DFT results

[HSE06 ΔSCF on r2SCAN+rVV10 geometries] clean (010) surface of β-Ga2O3, surface Ga atom (bonded to 3 O, and to F of the adsorbate; 0.1 Å above the adsorbate-free surface's top heavy atom) beside reacted WF6 (split into F5W (on Ga and O) and F (on Ga)), surface coverage 0.73 nm⁻² (remark: its lab check passed, but had no case like this; the surface is metastable, as it has a lower form; other products may be lower): Ga 2p3/2 CLS relative to the substrate component = -0.64 eV